Task: estimate the LDA result for cobalt (0001) (space group P6/mmm, #191) (thickness t = 5.6 Å) (remark: doubtful: it includes the strain energy of another functional's geometry).
Answer: surface energy 2.9 J/m²
Experimentally, Co (phase not stated) has a mean surface energy of 1.95 J/m² (at melting point).

Q: What does r²SCAN+SOC give for Rh2Al3 (0001) (space group P-3m1, #164) (thickness t = 10.2 Å) (remark: doubtful: it includes the strain energy of another functional's geometry)?
A: The surface energy is 1.6 J/m².

Q: What does r²SCAN+SOC give for SrCaAu2Zn2 (11-20) (space group P-3m1, #164) (thickness t = 11.3 Å) (remark: doubtful: it includes the strain energy of another functional's geometry)?
A: The surface energy is 0.9 J/m².

Task: estimate the LDA result for Nb5Mo (110) (space group P4/mmm, #123) (thickness t = 9.2 Å) (remark: doubtful: it includes the strain energy of another functional's geometry).
Answer: surface energy 2.5 J/m²